First-principles data

* PtPdRb$_2$O$_4$ (space group #5), C2 ordered phase: PBEsol (remark: doubtful: it relaxed to a cell whose proportions differ from the given one's by over 8%) DOS near E$_F$ (about ±0.4 eV) 0.632 states/eV per atom, energy difference ΔE with respect to the Amm2 ordered configuration 0.238 meV/atom
* Sn$_2$VTiS$_8$ (space group #164): LDA DOS near E$_F$ (about ±0.4 eV) 0.338 states/eV per atom, spin polarization near the Fermi level 53.04 %, largest atomic spin magnetic moment 1.077 μB
* PdTiGe (space group #62): PBEsol DOS near E$_F$ (about ±0.4 eV) 0.468 states/eV per atom, G$_H$ 78.00 GPa, modulus of elasticity (Hill average) 202.9 GPa, Hill-averaged Poisson ratio 0.301, speed of sound (longitudinal, polycrystalline) 5.753 km/s, speed of sound (shear waves, polycrystal) 3.070 km/s
* Ba2CoPO6 (space group Fm-3m), spins alternating (111) planes: PBEsol DOS near E$_F$ (about ±0.4 eV) 0.426 states/eV per atom, largest atomic spin magnetic moment 2.735 μB, E − E(FM start) 4.91 meV per Co atom